Computed values

FeCoZn, (110)-oriented film, about 10 Å thick, with rhodium in place of the outermost cobalt by PBEsol -> work function 4.97 eV
YPt5As in P4/mmm, neutral Pt-on-As antisite, 28-atom cell, from the pure elements by SCAN+rVV10 (remark: doubtful: it includes the strain energy of another functional's geometry) -> defect formation energy 1.81 eV
MoAl4 in Cm, Sn_Al defect (site 6 of 7), site fraction 1/24 by GAM (remark: doubtful: this method may have relaxed the cell to another structure than the given one) -> substitution energy 0.29 eV
LaY5Sb6(010) surface in C2/m, slab thickness = 19.6 Å by r2SCAN+rVV10 -> work function 4.10 eV
ordered In0.2Ga0.2Al0.6P(100) surface in Imm2, slab thickness = 3.9 Å by optPBE-vdW -> electron affinity 3.86 eV
ordered Mg0.2Cd0.2Zn0.6Te, (010)-oriented film, slab thickness of about 9 Å, indexed in the ordered cell, Te atoms nearest the surface replaced with O by HISS -> calculated band gap 2.39 eV
Ta5Cu(110) surface in C2/m, slab thickness = 9.6 Å by r²SCAN -> density of states within about 0.2 eV of the Fermi level 0.858 states/eV per atom
Ta3Nb2TiC6 in P1, neutral Ti_Nb defect (site 1 of 2), supercell size: 24 atoms by r²SCAN -> density of states within about 0.4 eV of the Fermi level 0.317 states/eV per atom
Fe5Ir(010) surface in Cmmm, slab thickness = 4.3 Å by PBEsol+DMFT -> calculated band gap 0.00 eV
Y2FeC2 in C2/m by r²SCAN -> lattice constant a 10.91 Å, lattice constant b 5.067 Å, lattice constant c 6.676 Å, density 5.388 g/cm³, mean distance to the nearest neighbour 2.091 Å, β of the conventional cell 120.6 °
Ga4Al6P5Sb5 in P1, neutral P vacancy (site 1 of 5), 40-atom cell by HSE06 -> calculated gap between filled and empty levels 0.000 eV
TiAgAl2 in I-4m2, neutral Ti vacancy, 36-atom cell by r²SCAN -> density of states within about 0.4 eV of the Fermi level 0.733 states/eV per atom
Ba3Ni2RuIr3As6 in F222 by PET-OMat-S (machine-learned potential) -> volume 21.5 Å³/atom
TiVFeCo in F-43m by SevenNet-0 (machine-learned potential) -> lowest optical phonon at the zone centre (negative if imaginary) 63.68 cm⁻¹
RhAsTe(010) surface in Pca2_1, slab thickness = 12.3 Å by BEEF-vdW (remark: doubtful: it includes the strain energy of another functional's geometry) -> surface energy 0.68 J/m2
NbVO5 in Pnma, Bi_Nb defect, site fraction 1/4 by HSE06 -> calculated widest gap near the Fermi level 2.969 eV, calculated gap between filled and empty levels 2.969 eV
ScGe (scandium monogermanide) in Pnma, (001)-oriented surface, slab thickness = 10.8 Å by WC (remark: doubtful: it includes the strain energy of another functional's geometry) -> surface energy 1.83 J/m2
Pt3In2 in P6_3/mmc, Ge_Pt defect, site fraction 1/24 by PBEsol -> density of states within about 0.4 eV of the Fermi level 0.279 states/eV per atom
Hf2VSnSe8 in P2/m, isolated sheet, 2L by r2SCAN+D3(BJ) (remark: not the ground state; doubtful) -> net moment 0.08 μB/atom
Co4Pd3Ni3 in P3m1, Zn_Pd defect (site 3 of 3), 11.1% Zn doping by PBEsol -> lattice constant a 2.573 Å, lattice constant c 20.59 Å, mean distance from the doped site to its 12 nearest neighbours 2.639 Å, change in volume per atom -0.580 %
Ag3Cu7 in P4/mmm by MACE-MPA-0 (machine-learned potential) -> volume 13.9 Å³/atom
Be12W in I4/mmm, neutral v_W defect, 52-atom supercell, Be-rich conditions by HSE06 (remark: doubtful: it includes the strain energy of another functional's geometry) -> defect formation energy 1.78 eV
Cs2NbCl4I2(100) surface in I4/mmm, slab thickness = 11.6 Å by r²SCAN -> density of states within about 0.2 eV of the Fermi level 1.156 states/eV per atom
ordered BaIn2.5Ga1.5 in P-4m2, neutral v_Ga defect (4-fold site), supercell size: 30 atoms by r2SCAN+SOC -> density of states within about 0.4 eV of the Fermi level 0.273 states/eV per atom